At the DFT (PBEsol) level, titanium dioxide (TiO$_2$) [Pnma] shows a v$_t$ (polycrystal) of 2.978 km s⁻¹ and a θ$_D$ from elastic constants of 390.7 K. In experiments on TiO2 (rutile, P42/mnm), the transverse speed of sound is 5.14 km/s (polycrystal) and the Debye temperature is 760 K.

At the DFT (PBEsol) level, AlHfC$_2$ [P$\bar{6}$m2] shows a v$_t$ (polycrystal) of 2.938 km s⁻¹ and a θ$_D$ from elastic constants of 415.9 K.

According to PET-OMAD-S (machine-learned potential), LuTi$_3$H$_8$ [Pm$\bar{3}$m] has a v$_t$ (polycrystal) of 2.453 km s⁻¹ and a θ$_D$ from elastic constants of 415.8 K.

According to DFT (PBEsol), Ga$_3$AlAs$_4$ [P$\bar{4}$m2] has a v$_t$ (polycrystal) of 2.939 km s⁻¹ and a θ$_D$ from elastic constants of 342.9 K.

According to PBE+D3(BJ), KLi$_3$I$_4$ [Pm$\bar{3}$m] has a v$_t$ (polycrystal) of 1.781 km s⁻¹ and a θ$_D$ from elastic constants of 186.9 K.

According to DFT (PBEsol), Zr$_3$TaC$_4$ [Pm$\bar{3}$m] has a v$_t$ (polycrystal) of 4.725 km s⁻¹ and a θ$_D$ from elastic constants of 674.9 K.

According to DFT (PBEsol), AlRh [R$\bar{3}$m] has a v$_t$ (polycrystal) of 3.627 km s⁻¹ and a θ$_D$ from elastic constants of 510.2 K.

At the PET-OMAD-S (machine-learned potential) level, PtAu [P4/mmm] shows a v$_t$ (polycrystal) of 1.281 km s⁻¹ and a θ$_D$ from elastic constants of 172.4 K.